Task: estimate the GGA-PBE result for ordered AlAs0.5Sb0.5 in R3m, #160 ((0001)-plane biaxial strain: -0.75%).
Answer: energy relative to the unstrained cell 1.267 meV/atom and mean in-plane stress, positive in tension -0.971 GPa

Task: estimate the SevenNet-0+D3(BJ) (machine-learned potential) result for YSi2NbO8 in I-4, #82 ((100)-plane biaxial strain: -0.75%).
Answer: energy relative to the unstrained cell 1.080 meV/atom and mean in-plane stress, positive in tension -2.313 GPa

Task: estimate the Stillinger-Weber (force field) result for Zn3S2Se in P3m1, #156 ((0001)-plane biaxial strain: +1.2%).
Answer: energy relative to the unstrained cell 2.416 meV/atom and mean in-plane stress, positive in tension 1.555 GPa

Q: What does PET-OMAD-S (machine-learned potential) give for ordered Hf0.5Zr0.5O2 in P2_1, #4 ((001)-plane biaxial strain: +1.2%)?
A: The energy relative to the unstrained cell is 4.143 meV/atom and the mean in-plane stress, positive in tension is 5.081 GPa.

Q: What does SevenNet-l3i5 (machine-learned potential) give for antifluorite Li2S in Fm-3m (+1.2% biaxial strain in the (110) plane)?
A: The energy relative to the unstrained cell is 1.183 meV/atom and the mean in-plane stress, positive in tension is 0.986 GPa.

Task: estimate the r²SCAN result for TiSi2O6 in C222, #21 (uniaxial strain ε = -0.8% along [010]).
Answer: energy relative to the unstrained cell 0.221 meV/atom and uniaxial stress, positive in tension -0.670 GPa

Q: What does GGA-PBEsol give for Ge5Si in P3m1, #156 (biaxially strained by +2.25% in the (11-20) plane, cell otherwise fixed)?
A: The energy relative to the unstrained cell is 11.84 meV/atom and the mean in-plane stress, positive in tension is 3.541 GPa.

Task: estimate the GGA-PBEsol result for NbTi3C4 in Pmmm, #47 ((001)-plane biaxial strain: +2.4%).
Answer: energy relative to the unstrained cell 20.28 meV/atom and mean in-plane stress, positive in tension 13.66 GPa

Task: estimate the r²SCAN result for an isolated sheet of ordered GaTe0.5Se0.5 (uniaxial Δa/a_0 = +4.5% at fixed transverse dimensions, with a the shortest lattice vector).
Answer: energy relative to the unstrained cell 13.15 meV/atom and uniaxial stress, positive in tension 2.798 N/m

Q: What does SevenNet-l3i5 (machine-learned potential) give for ordered Ge0.5Si0.5O2 in Cmmm, #65 (uniaxial strain ε = -1.2% along [100])?
A: The energy relative to the unstrained cell is 1.869 meV/atom and the uniaxial stress, positive in tension is -5.756 GPa.

Task: estimate the PET-OMAD-S (machine-learned potential) result for MnP-type PtSi (uniaxial strain ε = +2% along [100]).
Answer: energy relative to the unstrained cell 2.412 meV/atom and uniaxial stress, positive in tension 2.592 GPa

Task: estimate the GGA-PBEsol result for cubic BaZrO3 ((001)-plane biaxial strain: +1.5%).
Answer: energy relative to the unstrained cell 6.889 meV/atom and mean in-plane stress, positive in tension 5.020 GPa

Q: What does GGA-PBEsol give for Cs4Au6S5 in P31m, #157 (uniaxial strain ε = -1.5% along [11-20])?
A: The energy relative to the unstrained cell is 0.235 meV/atom and the uniaxial stress, positive in tension is -0.154 GPa.

Q: What does PET-OMat-S (machine-learned potential) give for Fe2Ni in P-3m1 (-0.75% biaxial strain in the (10-10) plane)?
A: The energy relative to the unstrained cell is 1.029 meV/atom and the mean in-plane stress, positive in tension is -1.967 GPa.

Task: estimate the CHGNet 0.3.0 (machine-learned potential) result for stishovite (SiO2) in P4_2/mnm, #136 (+4.5% axial strain along [110] at fixed cross-section).
Answer: energy relative to the unstrained cell 23.65 meV/atom and uniaxial stress, positive in tension 20.57 GPa

Q: What does PET-MAD-S 1.6 (machine-learned potential) give for Li9Sn4 in P6_3/mmc, #194 ((0001)-plane biaxial strain: +1.6%)?
A: The energy relative to the unstrained cell is 2.388 meV/atom and the mean in-plane stress, positive in tension is 1.226 GPa.